rhombohedral LaYScAlO₆ (space group R3), -1.5% [112̄0] uniaxial strain
functional: LDA (VWN)
calculated E_gap: 4.20 eV

half-Heusler TiPtGe (space group F4̄3m), under biaxial strain of -1.2% in the (110) plane
functional: HSE
calculated E_gap: 1.59 eV

rhombohedral Cu₃In₂Sn₃ (space group R3̄m), with the lattice vectors of Ag₃In₂Sn₃
functional: HSE
remark: doubtful: it relaxed to a cell whose proportions differ from the given one's by over 8%
calculated E_gap: 0.00 eV

trigonal MgCdZn₄Te₆ (space group P3m1)
functional: DD-r2SCANH
calculated E_gap: 2.09 eV

monoclinic W₂MoCo₂Ni₇ (space group C2/m)
functional: r2SCAN+SOC
calculated E_gap: 0.00 eV

trigonal Fe₅Si (space group P3̄m1), under biaxial strain of +1% in the (0001) plane
functional: WC
calculated E_gap: 0.00 eV

tetragonal Pd₄CuAgSn₂ (space group P4/nmm)
functional: TM
calculated E_gap: 0.00 eV

tetragonal CH₄P₂O (space group P4̄2₁m), under an applied pressure of 3 GPa
functional: HSE06+D3(BJ)
calculated E_gap: 2.25 eV